[DFT-PBEsol] Hf2VNbN4 (P3m1): incompressibility = 299 GPa
[DFT-PBEsol] HfZrAu2 (P4mm): incompressibility = 151 GPa